CaMgHg2As2 in P1 | MACE-MPA-0 (machine-learned potential) (remark: doubtful: the cell and its end members may not have kept one structure) | excess enthalpy over a mechanical mixture of C2/m CaHgAs and C2/m MgHgAs: 67.46 meV/atom